{"formula": "TaMo2Te2Se4", "sg": "P3m1, No. 156", "xc": "r2SCAN+rVV10", "N(E_F) [per eV per atom]": 0.15}
{"formula": "Rb3Sb2OCl10", "sg": "I4/mmm, No. 139", "xc": "r2SCAN+rVV10", "N(E_F) [per eV per atom]": 0.25}
{"formula": "Ta2RhSe6", "sg": "C2/m, No. 12", "xc": "r2SCAN+rVV10", "N(E_F) [per eV per atom]": 0.30}
{"formula": "ScRu6Ga5", "sg": "Immm, No. 71", "xc": "r2SCAN", "N(E_F) [per eV per atom]": 0.73}
{"formula": "AuSc4TeSe2", "sg": "P2/m", "xc": "r2SCAN", "N(E_F) [per eV per atom]": 0.58}
{"formula": "BaIrAl3", "sg": "Pm-3m, No. 221", "xc": "r2SCAN", "N(E_F) [per eV per atom]": 0.17}
{"formula": "Zn3InSb3", "sg": "R-3", "xc": "r2SCAN+rVV10", "N(E_F) [per eV per atom]": 0.31}
{"formula": "Ac3PN5", "sg": "I4/mcm, No. 140", "xc": "r2SCAN", "N(E_F) [per eV per atom]": 0.30}
{"formula": "Rh5CuZn2B2", "sg": "P4/mbm", "xc": "r2SCAN", "N(E_F) [per eV per atom]": 0.38}
{"formula": "FrIrO3", "sg": "P63/mmc", "xc": "r2SCAN", "N(E_F) [per eV per atom]": 0.47}
{"formula": "Zr9Mo4Rh", "sg": "P63/mmc, No. 194", "xc": "r2SCAN", "N(E_F) [per eV per atom]": 0.89}
{"formula": "BaSrPd2In4", "sg": "Amm2, No. 38", "xc": "r2SCAN", "N(E_F) [per eV per atom]": 0.39}
{"formula": "ScMg2ZrAg2Au2", "sg": "P-4m2, No. 115", "xc": "r2SCAN", "N(E_F) [per eV per atom]": 0.60}
{"formula": "Pd3AgSb8", "sg": "R-3, No. 148", "xc": "r2SCAN", "N(E_F) [per eV per atom]": 0.34}
{"formula": "LaMnNiP2", "sg": "I-4m2, No. 119", "xc": "r2SCAN", "N(E_F) [per eV per atom]": 0.33}
{"formula": "ScHfPt4Ga2", "sg": "P-6m2, No. 187", "xc": "r2SCAN", "N(E_F) [per eV per atom]": 0.45}